Calculations on V-doped anatase TiO₂ (4 V on Ti sites and 1 Ti vacancy per 12 formula units) (lowest-energy configuration found, zero stress, space group P1, axes of the ideal anatase cell with a ≤ b) with PBEsol on r2SCAN+rVV10 geometries (remark: not checked against measurements) yield an average Born effective charge of O along the a axis of -2.92 e, an average Born dynamical charge of O along b of -2.85 e and a mean Born effective charge Z*_cc of O of -2.56 e. Calculations on perovskite CaTiO₃:Nd,Al (3 Nd_Ca + 3 Al_Ti per 8 f.u.) (one SQS supercell relaxed to zero stress, P1 symmetry, pseudocubic a ≤ b ≤ c) with PBEsol on r2SCAN+rVV10 geometries (remark: not checked against measurements) yield an average Born effective charge of O along the a axis of -2.75 e, an average Born dynamical charge of O along b of -2.79 e and a mean Born effective charge Z*_cc of O of -2.71 e. With PBEsol on r2SCAN+rVV10 geometries, we obtain for perovskite SrHfO3 with 1 Bi for Sr and 1 K for Sr in 8 formula units (lowest arrangement found, stress-free, space group Pm, pseudocubic axes a ≤ b ≤ c) (remark: not checked against measurements) an average Born effective charge of O along the a axis of -2.78 e, an average Born dynamical charge of O along b of -2.76 e and a mean Born effective charge Z*_cc of O of -2.77 e. With PBEsol on r2SCAN+rVV10 geometries, we obtain for perovskite CaTiO₃:Ba,Zr (4 Ba_Ca + 4 Zr_Ti per 8 f.u.) (one SQS supercell relaxed to zero stress, P1 symmetry, pseudocubic a ≤ b ≤ c) (remark: not checked against measurements) an average Born effective charge of O along the a axis of -2.92 e, an average Born dynamical charge of O along b of -2.89 e and a mean Born effective charge Z*_cc of O of -2.72 e.